DFT-PBEsol predicts that V_In⁰ in CuAu-type In₀.₅Ga₀.₅As (supercell size: 32 atoms) (remark: doubtful: the moment doesn't fit the electron count, so bands are partly filled on this k-mesh) has a total magnetization of the cell of 0.855 μ_B and a largest atomic spin magnetic moment of 0.054 μ_B. PET-MAD-S 1.6 (machine-learned potential) gives In2GaAlS6 in Cm a volume per atom of 22.3 A^3/atom. r2SCAN+rVV10 predicts that orthorhombic ordered Mg₀.₅Cd₀.₅S₀.₅Te₀.₂₅Se₀.₂₅ in Cmm2, orthorhombic has a hole effective mass (harmonic mean over directions) of 0.412 mₑ. PET-MAD-S 1.6 (machine-learned potential) predicts that V_N⁰ (site 1 of 3) in hexagonal ordered Hf₀.₅Zr₁.₅NbN₃ in P6̄m2, hexagonal (48-atom cell, μi = μi(pure element)) has a formation energy E_f of 3.83 eV. DFT-PBE gives rhombohedral Al₃InSb₃N in R3m, rhombohedral a ΔEf of -0.08 eV per atom. MACE-MPA-0 (machine-learned potential) predicts that the (112̄0) surface of hexagonal ordered W₀.₂₅Mo₀.₇₅N in P6̄m2, hexagonal (4.3 Å thin film) has a surface energy γ of 2.06 J/m^2. DFT-PBE predicts that Mn_Si (site 3 of 3) in trigonal ordered Sn₀.₂₅Ge₀.₃₇₅Si₀.₃₇₅ in P3m1, trigonal (1 of 12 replaced) (remark: doubtful: the moment doesn't fit the electron count, so bands are partly filled on this k-mesh) has a total magnetization of the cell of 3.446 μ_B and a largest atomic spin magnetic moment of 3.259 μ_B. DFT (r2SCAN) predicts that a sheet of Mo₃SeS₂Te₃ has an electron effective mass m* of 0.59 mₑ. DFT-PBEsol predicts that the (010) surface of orthorhombic NbW₂Mo₂ in Fmmm, orthorhombic (6.7 Å thin film) has an average distance from each atom to its closest neighbor of 2.691 Å, a film thickness (nucleus to nucleus) of 4.632 Å and a min. internuclear distance of 2.671 Å. PBE+D3(BJ) predicts that a sheet of monoclinic ordered Sn₀.₅Si₀.₅SSe in Pm, monoclinic (2-layer-thick film) has an average distance from each atom to its closest neighbor of 2.442 Å, a thickness between the outermost atoms of 8.902 Å and a mean interlayer distance of 5.930 Å. DFT-PBEsol gives a (110) film of ordered CoGa₀.₅Al₀.₅ (around 8 angstroms thick, outermost aluminum swapped out for zinc) a work function φ of 4.90 eV. DFT-PBEsol predicts that the (010) surface of orthorhombic TiNbSi₄ in Amm2, orthorhombic (5.3 Å thin film) (remark: doubtful: it includes the strain energy of another functional's geometry) has a surface energy γ of 2.27 J/m^2.